First-principles data

## hexagonal barium zirconium selenide
r²SCAN + spin-orbit coupling results
remark: The undoped crystal's own electrons and holes change the coefficient by 10 μV/K or more up to 10¹⁹ per cm³ at 300 K, up to 10²⁰ at 600 K and up to 10²⁰ at 900 K, and the second set's often at heavier doping and lower temperature too. Those values hang on the gap, and on giving electrons and holes the same relaxation time. r2SCAN can close a real gap. HSE06 gives these bands a gap of 0.02 eV
undoped Seebeck coefficient at 300 K in the density-of-states scattering model: -1 uV/K
undoped Seebeck coefficient at 600 K in the density-of-states scattering model: -41 uV/K
undoped Seebeck coefficient at 900 K in the density-of-states scattering model: -59 uV/K

## orthorhombic perovskite sodium metatantalate in Pnma, for T = 300 K
DFT-r2SCAN results
Λ_median of heat-carrying phonons: 7.5 nm
median group velocity of heat-carrying phonons: 2.9 km s⁻¹
median τph (heat carriers): 2.4 ps

## HfZrGe₂O₈ in I4̄m2, for T = 300 K
DFT-r2SCAN results
single-grain lattice thermal conductivity κl (a axis, 100 nm grain): 7.1 W m⁻¹ K⁻¹
lattice contribution to the thermal conductivity along b within one grain of size 100 nm: 7.1 W m⁻¹ K⁻¹
c-axis lattice thermal conductivity of a single 100 nm grain: 7.8 W m⁻¹ K⁻¹

## Mg₂MnO₄ in Cmmm, for T = 300 K
r²SCAN+U results
single-grain lattice thermal conductivity κl (a axis, 100 nm grain): 9.6 W m⁻¹ K⁻¹
lattice contribution to the thermal conductivity along b within one grain of size 100 nm: 8.2 W m⁻¹ K⁻¹
c-axis lattice thermal conductivity of a single 100 nm grain: 27 W m⁻¹ K⁻¹